The P–P complex (PIn–PIn) in InP (charge +2, Cs symmetry, local vibrational mode: the 3rd highest of 12 found about its light atoms) was studied in r2SCAN (remark: the defect has a further local mode, which wasn't calculated; further local modes may be missing; may depend on the cell's size and k-points), where its angle between the atomic displacement and a ⟨100⟩ axis, on the defect P with the shorter nearest-P distance equals 16 °.